First-principles data

At the DFT-r2SCAN level, N on O's site next to S on O's site in monoclinic HfO2 [P21/c] (charge +1, on the O site with 3 Hf at 2.04 to 2.14 Å) shows a Bader charge of O (one atom 4.7 Å from the defect's centre) of -1.34 e, a Bader charge of O (one atom 5.2 Å from the defect's centre) of -1.33 e and a Bader charge of Hf (one atom 5.4 Å from the defect's centre) of 2.66 e. According to binary-encounter-Bethe (BEB) theory on Hartree-Fock orbitals with an ωB97M-V threshold, gaseous Al(NEtMe)3 (name: tris(ethylmethylamido)aluminium) (remark: not checked against measurements) has an electron-impact ionization rate coefficient (Maxwellian electrons, kT = 2 eV) of 1.2e-15 m³/s, an electron-impact ionization rate coefficient (Maxwellian electrons, kT = 3 eV) of 7.7e-15 m³/s, an electron-impact ionization rate coefficient (Maxwellian electrons, kT = 5 eV) of 4.5e-14 m³/s and an electron-impact ionization rate coefficient (Maxwellian electrons, kT = 10 eV) of 2.3e-13 m³/s. According to DFT-r2SCAN, interstitial Ir in amorphous W64B20N16 (relaxed from the largest voids, mean over sites) (remark: not checked against measurements; a learned potential made the glass) has a solution energy (against bulk Ir) of 0.14 eV. According to DFT-r2SCAN, a Ga atom (bonded to 4 O; 3.76 Å from the defect) at an O vacancy (charge 0; the missing O was bonded to 1 Ga and 2 Zn; nearest metals Ga at 1.4 Å, Zn at 1.8 Å, Ga at 2.9 Å, Zn at 3.1 Å and Ga at 3.8 Å) in amorphous InGaZnO4 of low density (5.53 g/cm³) (remark: not checked against measurements; a learned potential made the glass; with the core hole its sign may differ) has an initial-state Ga 1s binding-energy shift (relative to its element's mean in the defect-free film) of -0.32 eV and an initial-state Ga 1s binding-energy shift (relative to the same atom without the defect) of 0.19 eV. According to transition-state theory on r²SCAN+rVV10, (2,4-dimethylpentadienyl)(ethylcyclopentadienyl)ruthenium adsorbed on a full inhibitor layer of butylphosphonic acid (bound by BuPO3H2 + OH* → PC4H10O3* + H2O; 0.7 per nm²) on methyl-terminated amorphous SiO2 with residual OH (2.8 Si-CH3 and 1.4 OH per nm²), a model of SiOCH (1.45 nm² cell) (remark: not checked against measurements; one patch of a glass that a learned potential made; the slab may have a lower form; with estimated vibrations) has a Arrhenius activation energy of molecular desorption (250 °C) of 0.74 eV, a log10 of the prefactor of molecular desorption in s⁻¹ (250 °C) of 18.9, a log10 of the rate constant of molecular desorption in s⁻¹ (150 °C) of 10.0, a log10 of the rate constant of molecular desorption in s⁻¹ (250 °C) of 11.7 and a log10 of the rate constant of molecular desorption in s⁻¹ (350 °C) of 12.9. According to PBE0-D3(BJ)//ωB97X-D3(BJ), e + Cr(CO)5 → CO + Cr(CO)4+ + 2e (dissociative ionization, gas phase) (remark: a ground state's spin is unsure) has a thermochemical threshold energy at 0 K of 8.68 eV. According to RPBE, a regular Si-O bond near the interface of amorphous SiO2 on amorphous InGaZnO4 (model 2) (2.1 Å into the amorphous SiO2 from interface 1, total charge 0, reaction: Si-O + HF → Si-F + H-O) (remark: one path at one site in one model; may include a change elsewhere in the stack; not checked against measurements) has a forward barrier of 1.77 eV, a reverse barrier of 0.74 eV and a reaction energy (final less initial state) of 1.03 eV. According to rev-vdW-DF2 on r²SCAN+rVV10 geometries, one W atom on free-standing graphene with a V1 defect (single C vacancy) (remark: the same calculation in r2SCAN+rVV10 missed its lab check) has a binding energy (at its deepest site, against the free atom, positive if bound) of 8.82 eV, an energy relative to the free atom (at the transition state for passing through) of -4.67 eV, an energy relative to an adatom on the pristine sheet (at its deepest site) of -8.14 eV and an energy relative to an adatom on the pristine sheet (at the transition state for passing through) of -4.00 eV. At the DFT-r2SCAN level, an O atom (neighbours Ga at 1.82 Å (which has 3 O), Zn at 1.99 Å (4 O), Zn at 2.12 Å (4 O), In at 2.28 Å (6 O); 3.05 Å from the defect) at an O vacancy (charge +1; the missing O was bonded to 1 In and 2 Ga; nearest metals Ga at 1.8 Å, In at 2.3 Å, Ga at 3.0 Å, Zn at 3.1 Å and Ga at 3.4 Å) in non-crystalline In–Ga–Zn oxide with [In]:[Ga]:[Zn] = 1:1:2 (remark: not checked against measurements; a learned potential made the glass; it may ionize in a larger cell; this form is never the stable one in HSE06) shows an isotropic ¹⁷O hyperfine coupling of -48.2 MHz, a principal ¹⁷O hyperfine value (smallest in size) of -41.6 MHz, a principal ¹⁷O hyperfine value (middle in size) of -41.6 MHz and a principal ¹⁷O hyperfine value (largest in size) of -61.5 MHz. At the DFT-PBEsol level, Y2CH2 [P-3m1, No. 164] (r2SCAN structure) shows a product ρλ of resistivity and mean free path (constant mean free path, along a) of 81.0 ×10⁻¹⁶ Ω m², a product ρλ of resistivity and mean free path (constant mean free path, along c) of 55.4 ×10⁻¹⁶ Ω m² and a product ρλ of resistivity and mean free path (constant mean free path, from the conductivity's mean over directions) of 70.2 ×10⁻¹⁶ Ω m². According to DFT-r2SCAN, O interstitial in amorphous In-Zn-O (In:Zn = 1:2) (at a site where it rests at charge 0 as a peroxide ion, with O bonded to Zn at 2.05 Å, Zn at 2.05 Å, Zn at 2.09 Å, and O bonded to Zn at 2.04 Å, In at 2.19 Å, Fermi level at the conduction band minimum, against ½O2) (remark: a learned potential made the glass; not checked against measurements, and a related check on crystals missed; one site in one model) has a formation energy (charge 0) of 0.58 eV and a formation energy (charge -2) of -0.48 eV. At the transition-state theory on r²SCAN+rVV10 level, the reaction Ru(dmbd)(CO)3 → Ru(CO)3* + dmbd* (Ru(dmbd)(CO)3 = tricarbonyl(2,3-dimethylbutadiene)ruthenium) at a full inhibitor layer of butylphosphonic acid (bound by BuPO3H2 → PC4H10O3* + ½ H2; 5.4 per nm²) on bare Cu(111) (1.48 nm² cell, gas at 10 Pa) (remark: not checked against measurements; a surface atom is drawn up, over an unknown barrier; from a constrained structure, not a true saddle; its electronic state is in doubt; the top may be a constrained point on the way into the layer; with estimated vibrations) shows a Arrhenius activation energy of the reaction from the adsorbed state (250 °C) of 3.87 eV, a log10 of the prefactor of the reaction from the adsorbed state in s⁻¹ (250 °C) of 11.1, a log10 of the rate constant of the reaction from the adsorbed state in s⁻¹ (250 °C) of -26.2 and a log10 of the reaction probability per collision (250 °C) of -41.7. At the scalar-relativistic PBE0 level, an isolated neutral H–Ru atom pair (lowest electronic state found, relative to the separate atoms) (remark: not checked against measurements) shows an interaction energy (0.6 Å apart) of 58.62 eV, an interaction energy (0.7 Å apart) of 32.41 eV, an interaction energy (0.8 Å apart) of 17.85 eV, an interaction energy (0.9 Å apart) of 9.401 eV, an interaction energy (1 Å apart) of 4.330 eV and an interaction energy (1.1 Å apart) of 1.245 eV. At the DFT-PBEsol level, perovskite SrTiO3:Zr (1 Zr_Ti per 8 f.u.) (stress-free, space group R3, pseudocubic axes a ≤ b ≤ c) (remark: not checked against measurements; the cell is polar, so this may be a frozen ferroelectric's response; omits the quantum motion that keeps real SrTiO3 non-polar; includes local shifts around the defects) shows an ionic polarization from formal charges of 18.0 μC/cm². At the scalar-relativistic MP2 level, an isolated neutral Ba–Ta atom pair (lowest electronic state found, spin-unrestricted) (remark: less sure, as one determinant describes the pair poorly; unlike r2SCAN's) shows a net number of unpaired spins (2 Å apart) of 1, a net number of unpaired spins (2.2 Å apart) of 1 and a net number of unpaired spins (2.4 Å apart) of 3. According to transition-state theory on r²SCAN+rVV10 (no better than guessing on published processes), the initial uptake of tricarbonyl(trimethylenemethane)ruthenium after the inhibitor trichloro(propyl)silane (100 Pa; a layer with a one-molecule gap in each cell wherever it stays) on clean TiN(100) vs. amorphous Si3N4 (4.3 NH2/nm², 4.3 NH/nm²) (precursor at 10 Pa) (remark: this method missed its lab check on sticking probabilities; first steps on ideal surfaces, not a film's selectivity; one patch of a glass that a learned potential made; the limits are for a further step that takes 1 s or no time; the slab has a lower form; this approach missed its lab check on selectivity; uptake on Si3N4 is rough; uptake on TiN(100) is rough) has a lower limit of log10 of the uptake rate on TiN(100) over that on Si3N4 (250 °C) of 5.7, a lower limit of log10 of the uptake rate on TiN(100) over that on Si3N4 (350 °C) of 2.7, a upper limit of log10 of the uptake rate on TiN(100) over that on Si3N4 (250 °C) of 16.5 and a upper limit of log10 of the uptake rate on TiN(100) over that on Si3N4 (350 °C) of 13.5. According to transition-state theory on ωB97M-V//r²SCAN+rVV10, H2 adsorbed on a full inhibitor layer of bis(dimethylamino)dimethylsilane (bound by SiMe2(NMe2)2 + H* → SiC4H12N* + C2H7N; 2.3 per nm²) on hydroxylated monoclinic ZrO2(-111) facet bearing 4.5 bridging OH groups per square nanometer (1.33 nm² cell, gas at 10 Pa) (remark: r2SCAN+rVV10 missed its lab check on layers' densities and losses) has a log10 of the equilibrium fractional coverage by the intact molecule, ignoring reactions (250 °C) of -8.3. According to PBEsol on HSE06 geometries, As on O's site in β-Ga2O3 [C2/m] (charge +2, spin 1/2, on the O site with 3 Ga at a mean 1.91 Å, about C1 symmetry, nucleus: O with 4 Ga at 1.89 to 2.14 Å, 3.03 Å from the atom with the most spin) (remark: this charge is never the stable one) has an isotropic ¹⁷O hyperfine coupling a of -14.9 MHz, an axial ¹⁷O hyperfine coupling b (A∥ = a + 2b) of -5.72 MHz, a quadrupole coupling eQVzz/h of ¹⁷O of -2.60 MHz and a net spin on the atom (in its Voronoi cell) of 0.039 electrons. At the non-spin-polarized r²SCAN+rVV10//rev-vdW-DF2 in VASP level, breakdown of CHNH2 already adsorbed on ruthenium (0001) into NH2* and CH* (remark: the same calculation in rev-vdW-DF2 missed its lab check; these minima needn't be the lowest) shows a forward barrier from the local minimum just before the transition state of 0.882 eV and a reverse barrier from the local minimum just after the transition state of 1.787 eV. At the RPBE level, a single Rh adatom on Rh(111) with Ni in a quarter of its top layer (remark: not checked against measurements; the program warned about an electronic state; functionals disagree on its spin; the added element's arrangement is assumed) shows a hopping diffusion barrier in the easiest direction of 0.182 eV. According to r²SCAN+rVV10, the etch step (*Si)(*SiH)2Si(OH) + H2O(g) → (*Si)(*SiH)Si(OH)2 + *SiH2 (H2O breaking the Si-Si chain bond) on H-terminated Si(110) (one H per surface Si atom) (1.25 nm² cell) (remark: this method missed its lab check on barriers) has an activation barrier (from the adsorbed state) of 2.14 eV, a transition-state energy (relative to the separated reactants) of 1.76 eV and a reverse barrier of 1.54 eV. According to r²SCAN with a full core hole, the mean spectrum of 8 random O atoms in amorphous In-Zn oxide (In:Zn = 1:1) (defect-free, quenched sample 2, 1 eV broadening, energy scale calibrated to ZnO's measured peak) (remark: such values missed their lab check; a learned potential made the glass) has an onset of the O K-edge absorption (where the cross-section reaches 0.25 Mb) of 531.26 eV, a centroid of the O K-edge absorption (over 528 to 548 eV) of 538.14 eV, a peak energy of the O K-edge absorption (1st of 2 peaks) of 533.3 eV and a peak energy of the O K-edge absorption (2nd of 2 peaks) of 537.3 eV. At the harmonic transition-state theory on rev-vdW-DF2 level, the elementary step SiH2Br2* + * → SiHBr2* + H* on NbSi2(10-12) with Si termination (remark: this method missed its lab check on barriers; it probably has a faster way to split) shows a log10 of the backward rate constant in s⁻¹ (300 °C, per site at unit coverages) of 9.5 and a log10 of the reaction probability per collision from the gas (300 °C) of 0.0. According to binary-encounter-Bethe (BEB) theory on Hartree-Fock orbitals with an ωB97M-V threshold, gaseous Mo(iPrCp)H2 (name: dihydrido(isopropylcyclopentadienyl)molybdenum) (remark: not checked against measurements; Hartree-Fock's electronic state may differ from DFT's) has a total electron-impact ionization cross section at 50 eV of 22.5 Å², a total electron-impact ionization cross section at 70 eV of 23.7 Å², a total electron-impact ionization cross section at 100 eV of 23.0 Å², a total electron-impact ionization cross section at 200 eV of 18.2 Å², a total electron-impact ionization cross section at 500 eV of 10.7 Å² and a total electron-impact ionization cross section at 1000 eV of 6.47 Å². According to scalar-relativistic LDA, an isolated neutral Ba–Pb atom pair (lowest electronic state found, relative to the separate atoms) (remark: not checked against measurements) has an interaction energy (0.9 Å apart) of 603.6 eV, an interaction energy (1 Å apart) of 384.1 eV and an interaction energy (1.1 Å apart) of 249.2 eV. According to RPBE on r²SCAN geometries, Ru hopping between interstitial positions in Hf [P63/mmc, No. 194] (remark: the same calculation in r2SCAN missed its lab check; a lower path may be missing) has an energy of the highest saddle above the substitutional guest of 1.76 eV. According to rev-vdW-DF2, adsorbed AlBr2I on Al-terminated Al3Ti(110) (remark: this method missed its lab check) has an adsorption energy (negative if bound) of -2.28 eV and a formation energy (against Al(s), HBr(g), HI(g) and H2(g)) of -5.18 eV. At the a mean-field microkinetic model on r²SCAN+rVV10//rev-vdW-DF2 (worse than guessing on published processes) level, thermal ALD of MoSi2 on Si-terminated tetragonal MoSi2(112) from Mo(N(CH3)2)4, then SiH4 (doses: 10 Pa for 2 s then 100 Pa for 10 s, with 5 s purges) (remark: this model missed its lab check; growth from the precursor alone may be false; the model has no sink for the precursor's carbon, so any that stays limits growth; unlimited, CVD-like growth from an endless supply of gas, off the film's composition, with solid Mo2C favoured) shows a net Mo growth per cycle (400 °C) of 1100 atoms/nm² and a net Si growth per cycle (400 °C) of 410 atoms/nm². According to DFT-HSE06, a complex of C on the Si site and C on the Si site (CSi–CSi) in β-Si3N4 (charge +1, spin 1/2, about Cs symmetry, nucleus: N with 1 C at 1.46 Å and 1 Si at 1.79 Å, with the most spin) has a net p spin on the atom (in its PAW sphere) of 0.538 electrons. At the rev-vdW-DF2 level, the reaction CH2CCH2* → CH2C* + CH2* on Si-terminated IrSi(011) (axes b < a < c) (remark: this method missed its lab check) shows an activation barrier from the adsorbed reactant of 1.00 eV and an energy of the transition state relative to the gas-phase reactant of -0.90 eV. According to a collision-limit estimate on CCSD(T)//PBE0-D3(BJ), the gas-phase reaction SiF3(StBu) → SiF3 + StBu (remark: not checked against measurements) has a log10 of an upper bound on the high-pressure rate constant in s⁻¹ (200 °C) of -24.2, a log10 of an upper bound on the high-pressure rate constant in s⁻¹ (300 °C) of -16.6 and a log10 of an upper bound on the high-pressure rate constant in s⁻¹ (400 °C) of -11.2. At the r²SCAN+rVV10 level, the reaction Mg-O + H2O → Mg-OH + H-O of one molecule with one Mg-O bond in amorphous-phase MgSiO3 (at one 1.99 Å bond picked as typical, with the attacked Mg bonded to 5 O, and the leaving O to 1 Si and 2 Mg at angles of 121° and 145° to the bond) (remark: not checked against measurements; a learned potential made the glass; other bonds change too; the search is unsure in glasses with a metal) shows an energy of the molecule beside the bond before it reacts (relative to the free gas and the empty glass) of -0.45 eV.